Calculations on As at the bcc Mo Σ17 (530)[001] symmetric tilt grain boundary (ground-state interstitial site, Γ = 1/0.87 atoms/nm²) with DFT (r2SCAN) (remark: this method missed its lab check) yield an energy change on moving the solute from a substitutional site in bulk Mo to the segregation site of -0.62 eV.